Calculations on the (11-20) surface of Y3AuZn2 (P-3m1) (5.0 Å film) with PET-OMat-S (machine-learned potential) yield an E<sub>surf</sub> of 0.89 J m⁻².
With mBEEF, we obtain for a (100)-oriented surface of Ta<sub>4</sub>Ru (I4/m) (film thickness 10.8 Å) a density of states within about 0.2 eV of the Fermi energy of 0.697 states/eV per atom.